Computed values

- gaseous Ir(C5Me5)(C2H4)2, name: bis(ethylene)(pentamethylcyclopentadienyl)iridium: G0W0@ωB97X-D3(BJ)//ωB97X-D3(BJ) (remark: not checked against measurements) binding energy of the occupied level numbered 25 from the HOMO, degenerate sets counted once 23.2 eV, binding energy of the occupied level numbered 26 from the HOMO, degenerate sets counted once 24.4 eV, binding energy of the occupied level numbered 27 from the HOMO, degenerate sets counted once 27.2 eV
- gaseous Mo(vtms)(CO)4, name: tetracarbonyl(vinyltrimethylsilane)molybdenum: G0W0@ωB97X-D3(BJ)//ωB97X-D3(BJ) (remark: not checked against measurements; a structure keeps a stray imaginary mode) binding energy of the occupied level numbered 19 from the HOMO, degenerate sets counted once 19.4 eV, binding energy of the occupied level numbered 20 from the HOMO, degenerate sets counted once 22.5 eV, binding energy of the occupied level numbered 21 from the HOMO, degenerate sets counted once 23.4 eV, binding energy of the occupied level numbered 22 from the HOMO, degenerate sets counted once 24.4 eV, binding energy of the occupied level numbered 23 from the HOMO, degenerate sets counted once 33.6 eV, binding energy of the occupied level numbered 24 from the HOMO, degenerate sets counted once 34.2 eV
- rutile germanium dioxide (P42/mnm, no. 136), O monovacancy paired with Cl on the O site, in the lowest form on its migration path: r2SCAN meta-GGA (remark: the pair may not be bound; a rival form or path lies close; not checked against measurements) relaxation volume in charge state +3 with the Fermi level at the valence band maximum 16.2 Å³, relaxation volume for q = +3, EF at the CBM 40.9 Å³
- C-type yttrium oxide, N on the O site paired with F on the O site, charge +1, spin 1/2, about C1 symmetry, nucleus: O with 4 Y at 2.25 to 2.36 Å, 2.99 Å from the atom with the most spin: DD-PBE0 on HSE06 geometries ¹⁷O hyperfine coupling (Axx + Ayy + Azz)/3 -2.75 MHz, ¹⁷O dipolar hyperfine coupling T (A∥ = a_iso + 2T) -2.45 MHz, electric quadrupole interaction constant eQV_zz/h of O-17 -0.64 MHz, integrated spin magnetization in the atom's Voronoi volume 0.013 electrons
- hydroxylated bixbyite In2O3(111) (3.4 bridging OH per nm²) with adsorbed Cl2, coverage 0.56 per nm², intact: ωB97M-V//r²SCAN+rVV10 (remark: not checked against measurements; partly dissociated, with a bond stretched by over 18%; a bond of the surface opens) Ead (negative values indicate attraction to the surface) -0.48 eV
- the reaction AlH3(N(CH3)3)* → AlH2(N(CH3)3)* + H* on Al/Ir-terminated IrAl(110) precovered with 6.8 Cl per nm², 1.02 nm² cell: optB88-vdW//rev-vdW-DF2 (remark: the same calculation in rev-vdW-DF2 missed its lab check on clean surfaces' barriers; the saddle has no imaginary mode on a rigid slab) difference in gas-referenced transition-state energy between the covered and clean surfaces (covered − clean) 0.17 eV
- Ti-O bond cleavage of the Ti silicate cluster model Ti(OSiH3)2(OH)-OSiH3 by acid hydrolysis with H3O⁺ in water, 3 further explicit waters, etchant at 1 mol/L, hydrolysis: ωB97M-V/SMD//B3LYP-D4 (remark: this method missed its lab check; the metal has fewer neighbors than in many solids, so may react far more easily than its film; the metal may hold too few waters; ωB97M-V's barriers on metals are below measured ones; forms with a further bridge, which can be much lower, were left out) overall free-energy barrier ΔG‡ (25 °C, largest climb from the reactants or any earlier minimum) 57.2 kJ/mol, log₁₀(k_TST/s⁻¹) per bond (25 °C, [etchant] = 1 M) 2.8
- Si(111), with one H on each top Si atom, then modified (added HF: 2.6 per nm²), recoil ejection of F from the surface, kick along the outward normal to the F atom, which has 1 F-Si bond to the surface and is outermost, 1.15 nm² cell at 0 K: r²SCAN molecular dynamics (remark: this method missed its lab check on differences between elements' cohesive energies; may be off, as the trajectory didn't conserve energy well) critical recoil energy for the F to be ejected as F3Si 4.79 eV
- sandwich of non-crystalline Al2O3 between tungsten (110) slabs enriched in oxygen by 6.2 atoms per nm², O atom (bonded to 1 Al at 1.84 Å and 3 W at 2.10 to 2.21 Å; 3.3 Å from the defect's centre; 1.3 Å outside the electrode's outer plane) at an O vacancy (1.4 Å outside the electrode's outer plane) in a stack: LAK ΔSCF on r²SCAN geometries (remark: atoms' shifts narrowly missed their lab check; one small model of the interface; the stack has a lower, rebuilt form) change in the same atom's O 1s binding energy on introducing the defect 0.08 eV
- unmodified RuAl (110) surface, ordered monolayer of the amine C8H19N (R-NH2 → RNH2*, R = octyl), 3.99 molecules per nm², 1 per cell: r²SCAN+rVV10 on rev-vdW-DF2 geometries (remark: this kind of calculation missed its lab check; r2SCAN+rVV10's magnetism here may be an artefact; such changes were mostly too negative) Φ_coated − Φ_uncoated -2.67 eV
- vacant O site near the interface of orthorhombic-phase HfO2(100) on amorphous SiO2, 5.0 Å into the amorphous SiO2 from interface 1, total charge 0, reaction: Si-Si + a free H atom → Si• + H-Si, or a bridge of H: r2SCAN meta-GGA (remark: one path at one site in one model; an end point may not be fully relaxed; may include a change elsewhere in the stack; the start is hardly a minimum; not checked against measurements) energy barrier from the initial state to the transition state 0.00 eV, ΔE_rxn -1.44 eV
- surface reaction CHC_ads → C2_ads + H_ads on C54-type TiSi2(131) terminated by both Si and Ti atoms (axis convention a < b < c): rev-vdW-DF2 (remark: this method missed its lab check) barrier height from the adsorbed reactant to the transition state 0.93 eV
- Ru(0001) covered by a quarter monolayer of hcp-hollow O in a (2×2) structure, band of the bend of CH bonded to two C and Pt (mixed with the C-C stretch of CH bonded to two C and Pt; the 3rd highest in wavenumber of 7 such; 2 modes per cell) at the reacting site after the step Pt(MeCp)Me3 → Pt(MeCp)Me2* + Me*, 1.0 nm² cell: r²SCAN+rVV10 (remark: such values missed their lab check in r2SCAN+rVV10; the product may have lower forms) intensity-weighted harmonic frequency ΣI_iω_i/ΣI_i 1057 1/cm
- hcp Co (P63/mmc), V migration by the vacancy mechanism, path: the lowest for long-range travel, on Co's site, paired with a vacancy of Co: DFT (PBEsol) activation energy for migration 1.07 eV
- reaction CHC* → CH* + C* on Ru/Si-terminated CsCl-type RuSi(110) precovered with 14.4 Si per nm², 0.97 nm² cell: optB88-vdW//rev-vdW-DF2 (remark: the same calculation in rev-vdW-DF2 missed its lab check on clean surfaces' barriers; the surface itself rearranges) difference in gas-referenced transition-state energy between the covered and clean surfaces (covered − clean) -0.02 eV
- reaction SiC(CH3)(CHC(CH3)(O))(O)* → acac* + Si* on Rh(100), acac: acetylacetonate: optB88-vdW//rev-vdW-DF2 (remark: the same calculation in rev-vdW-DF2 missed its lab check) barrier height from the adsorbed reactant to the transition state 0.02 eV
- Nb_4/SiO2(101) (α-cristobalite, 2.4 OSiMe3 nm⁻², 2.4 OH nm⁻²), lowest heaped or upright form: r²SCAN+rVV10 (remark: may include a change of the surface itself; an atom lies within the surface) shortest Nb-Nb internuclear distance in the cluster 2.34 angstrom, closest contact with a surface H atom 2.15 angstrom, net atomic charge summed over the cluster, Bader method 1.45 e, net Hirshfeld spin moment of the cluster 1.5 μB, cluster–support adhesion energy, E_adh (gas-phase cluster fixed in the adsorbed geometry as reference, positive for binding) 2.60 eV
- GaN(0001) with three OH and one H2O per four outermost Ga atoms, one on each, C atom (in C5H16NSi, which has no bond to the surface; bonded to 3 H and Si; C-Si 1.87 Å) of reacted SiMe3(NMe2) (turned into C5H16NSi (with H from the slab, with no bond to the surface)), coverage 0.95 per nm²: HSE06 ΔSCF on r²SCAN+rVV10 geometries (remark: not checked against measurements; the slab has an unscreened polarization field; the surface is metastable, as it has a lower form; other products may be lower) ΔBE(C 1s) vs. C bonded to 3 H and 1 Si in Me3SiNMe2(g) 1.14 eV
- a free-standing (011) film of 8 cation layers cut from polar orthorhombic (Pca21) Hf0.5Zr0.5O2, polar axis c, Hf and Zr in alternate planes, with 2 × (F⁻ added on the positive face and O replaced by F on the negative face) per 37 Å² cell: LDA on r²SCAN+rVV10 geometries (remark: not checked against measurements; it may have no barrier to the lower form; only metastable) E_vac(P+ face) − E_vac(P− face) 0.20 eV
- zinc-blende SiGe (F-43m), P on Ge's site next to P on Si's site, an ordered alloy, charge +1, spin 1/2, about C3v symmetry, nucleus: P with 3 Ge at 2.38 Å and 1 P at 2.68 Å, part of the defect and with the most spin: HSE06 hybrid DFT (remark: the isotropic part lacks core polarization) A_iso(³¹P) 1135 MHz, ³¹P dipolar HFC A_dip (A∥ = A_iso + 2A_dip) 94.0 MHz
- molybdenum phosphide (P-6m2, no. 187), vacancy-assisted Mn migration, on P's site, paired with a vacancy of P: r2SCAN meta-GGA q_Bader(Mn) at the transition state 0.30 e, local magnetic moment on Mn in the transition state 3.37 μB, transition-state relaxation volume 0.3 Å³, minimum Mn-Mo distance at the transition state 2.54 angstrom, minimum Mn-P distance at the transition state 3.13 angstrom
- β-gallium oxide, vanadium on the Ga site, on the Ga site with 6 O neighbours at a mean 2.00 Å, net spin 1 μB at charge +1 and 2 μB at charge 0: DD-r²SCAN + one-dimensional multiphonon theory with HSE06 coupling (remark: the host also self-traps holes; other routes probably dominate; such values missed their lab check badly, and real capture can be far faster) direct multiphonon hole capture cross-section at room temperature, charge state 0 6.3e-24 cm²
- GaAs (F-43m), Sb on As's site at the perfect screw dislocation, Burgers vector 1/2⟨110⟩, line along ⟨110⟩, core structure: glide set, reconstructed with a double period, one defect per 16.0 Å of line: HSE06 on r²SCAN geometries (remark: the same calculation in r2SCAN missed its lab check in Si) defect–dislocation binding energy for q = 0, positive for attraction 0.35 eV
- β-phase Si3N4(0001) with 6.0 Si-H and 6.0 NH per square nanometre, etch step (*N)2(*NH)SiH + HF(g) + HF(g) → (*N)2SiHF···*NH2 + HF(g) (HF adding across the Si-N back bond (to *NH), with a second HF as the proton's relay), 1.50 nm² cell: r²SCAN+rVV10 (remark: this method missed its lab check on barriers) E(TS) − E(adsorbed reactants) 0.57 eV, transition-state energy relative to the separated reactants -0.48 eV, reverse barrier from the adsorbed products 0.11 eV, overall energy barrier (largest increase from any state to a subsequent one, including desorption) 1.03 eV
- clean m-HfO2(-111), reaction SiH4 → SiH3* + H* (dissociative adsorption), 1.31 nm² cell: rev-vdW-DF2//r²SCAN+rVV10 (remark: not checked against measurements) reactant adsorption energy (negative if bound) -0.57 eV, reaction energy relative to the separated reactants -0.57 eV, ΔEr (separated reactants → product) at the best site found -0.71 eV
- HCl* to Cl* + H* step over Si-terminated Mo3Si(110) pre-covered by N at 11.8 per nm², 1.35 nm² cell: harmonic transition-state theory on optB88-vdW//rev-vdW-DF2 (remark: the same calculation in rev-vdW-DF2 missed its lab check on clean surfaces' barriers; the layer has a lower arrangement that the search missed; the surface itself rearranges; counts from the reactant's rearranged layer; the top may be too high, as its layer is in a higher form than the reactant's; may include a further rebuilding of the surface; the barrier may be far too high, as the top wasn't joined to the reactant; any barrier to entering the layer is left out; no saddle, as the path falls straight to the products) log₁₀ of the reaction probability per gas-surface collision at 300 °C, without blocking by the layer -3.5
- orthorhombic antipolar Hf0.5Zr0.5O2 (space group No. 61, Pbca) containing barium on 6.25% of its cation sites and charge-balancing oxygen vacancies on 3.12% of its O sites, clamped to the polar phase's (001) plane at 0% biaxial strain, in its own lowest orientation, one quasi-random Hf15Zr15Ba2O62 cell: DFT (PBEsol) (remark: not checked against measurements) short lattice constant of the pseudocubic cell 5.033 angstrom, intermediate pseudocubic lattice parameter 5.111 angstrom, maximum pseudocubic lattice parameter 5.286 angstrom
- reaction C2* → 2 C* on Al/Co-terminated CoAl(110) precovered with 6.6 AlCl per nm², 0.91 nm² cell: rev-vdW-DF2 stretched C–C distance of the dissociating bond in the transition state 1.93 angstrom, modulus of the imaginary harmonic frequency of the transition structure on a rigid slab 109 1/cm, total net Bader charge of the adsorbed species in the TS geometry -2.77 e, change in forward activation energy on including zero-point energy -0.03 eV
- surface-hydroxylated anatase TiO2(001) (4.7 OH_t/nm²), N atom (bonded to 3 C; one of 2 alike) of intact adsorbed 1,3-dimethylimidazol-2-ylidene, coverage 0.78 per nm²: HSE06 ΔSCF on r²SCAN+rVV10 geometries (remark: the real surface's full reconstruction is left out; at best metastable, as a reacted form is lower) EB(N 1s) (adsorbate-free surface E_vac = 0, calibrated to one experimental line) 406.51 eV
- reactant complex of the gas-phase protolysis Al(CH3CH(CH3)O)(CH3)(OH) + H2O → Al(CH3CH(CH3)O)(OH)2 + CH4, singlet: ωB97M-V//ωB97X-D3(BJ) (remark: not checked against measurements) enthalpy minus the summed enthalpies of the isolated reactants, all at 298 K -73.2 kJ/mol
- a-Ga-Zn-O (cation ratio Ga:Zn = 5:1), O atom (bonded to 2 Ga and 1 Zn; 3.60 Å from the defect) at interstitial H (charge +1; as a hydroxyl; nearest metals Ga at 2.4 Å, Ga at 2.5 Å, Ga at 2.9 Å, Ga at 3.0 Å and Ga at 3.0 Å): LAK on r²SCAN geometries (remark: such values missed their lab check; a learned potential made the glass) oxygen-17 quadrupolar coupling C_Q 4.37 MHz
- aqueous oxidation of the Si-Si bond of Si(BH3⁻)(SiH3)(OH)-SiH3 (a cluster model of silicon with boron) by peracetic acid, 3 further explicit waters, etchant at 1 mol/L, one-step oxidation: ωB97M-V/SMD//B3LYP-D4 (remark: this method missed its lab check) overall free-energy barrier ΔG‡ (25 °C, largest climb from the reactants or any earlier minimum) 94.7 kJ/mol, log₁₀(k_TST/s⁻¹) per bond (25 °C, [etchant] = 1 M) -3.8, dilute-limit log k at 25 °C (k = second-order Eyring rate constant per bond in M⁻¹ s⁻¹) -3.8